Simulation summary

According to PBE, a (101) slab of CaCo$_2$As$_2$ (with a thickness of about 11 Å, orientation given in the ordered crystal's own axes) has a density of states within about 0.2 eV of the Fermi level of 0.758 states/eV per atom, a spin polarisation near the Fermi level of 17.54 % and a largest spin moment on one atom of 0.438 μB.

According to MACE-MPA-0 (machine-learned potential), tetragonal Cs$_2$AgInBr$_2$Cl$_4$ (space group I4/mmm, tetragonal) has a formation energy of -1.44 eV per atom.

At the PBE level, a neutral Pt vacancy (site 2 of 3) in Pt3PdSi2 (space group C222) (24-atom cell) shows a mean outward shift of the defect site's first shell of neighbours of -0.077 Å and a largest shift of a host atom of 0.085 Å.

According to LDA, a (010) slab of ordered Ta$_{0.5}$Nb$_{0.5}$N (around 12 Å in thickness, indices relative to the ordered structure's axes, outermost N exchanged for P) has a work function of 5.12 eV.

According to WC, orthorhombic Mg$_3$ZnSe$_3$S (space group Amm2, orthorhombic) (remark: doubtful: it includes the strain energy of another functional's geometry) has an energy of mixing from Mg3ZnS4 and Mg3ZnSe4 in the Cmmm structure of 10.25 meV/atom.

At the PBE0@PBE level, monoclinic ordered Ga$_{0.5}$Al$_{0.5}$N (space group Cm, monoclinic) shows a theoretical widest gap near the Fermi level of 4.715 eV and a theoretical gap between filled and empty levels of 4.715 eV.

According to RPBE, orthorhombic YRe$_2$SiC (space group Cmcm, orthorhombic) has a volume of 15.9 Å³ per atom.

According to SCAN, neutral In$_{Li}$ in tetragonal InLiO (space group P4/mmm, tetragonal) (-1.5% biaxial epitaxial strain on (001) (ordered-phase indexing), 24-atom simulation cell) (remark: doubtful: the cell isn't fully relaxed) has a density of states within about 0.4 eV of the Fermi level of 0.145 states/eV per atom.

According to PBE0, a (11-20)-oriented surface of rhombohedral ordered In$_{0.75}$Ga$_{0.25}$N (space group R3m, rhombohedral) (t$_{film}$ = 8.6 Å) has an ionization potential of 6.16 eV.

According to r2SCAN, the (010) surface of Ge2Sb2Se5 (space group Cm) (11.2 Å film) has an electron affinity of 3.92 eV.

At the PBE level, cubic TiO$_2$ (space group Fd-3m, cubic) shows a theoretical widest gap near the Fermi level of 3.231 eV and a theoretical gap between filled and empty levels of 3.231 eV. When TiO2 (phase not stated) is measured, the band gap is 3.1 eV (298 K).

According to LDA, a (100)-oriented surface of orthorhombic ordered In$_{0.5}$Ga$_{0.5}$Sb (space group Pmn2$_1$, orthorhombic) (t$_{film}$ = 8.8 Å) has a theoretical smallest direct gap of 1.164 eV. Experimentally, bulk In0.5Ga0.5Sb (alloy, F-43m) has a band gap of 0.34 eV.

According to PET-OMat-S (machine-learned potential), neutral Vac$_{Pd}$ in cubic PdTe$_2$ (space group Pa-3, cubic) (tellurium-rich, 24 atoms/cell) (remark: doubtful: it includes the strain energy of another functional's geometry) has a formation energy of 0.06 eV.

According to PBE, a (100)-oriented surface of orthorhombic ordered Sn$_{0.25}$Ge$_{0.75}$ (space group Pmn2$_1$, orthorhombic) (8.4 Å film with H-terminated surfaces) has a distance between the film's outermost nuclei other than H of 6.359 Å and a shortest distance between two atoms other than H of 2.468 Å.

At the r²SCAN0 level, ScZnInO4 (space group R3m) (under +3% of biaxial strain in the (0001) plane) shows a theoretical widest gap near the Fermi level of 4.346 eV and a theoretical gap between filled and empty levels of 4.346 eV.

According to LDA, trigonal ScCu$_2$InO$_4$ (space group P-3m1, trigonal) has a shear modulus (Hill average) of 43.19 GPa, a Young's modulus (Hill average) of 118.5 GPa, an elastic constant C11 of 210.5 GPa, an elastic constant C12 of 82.80 GPa and an elastic constant C13 of 122.1 GPa.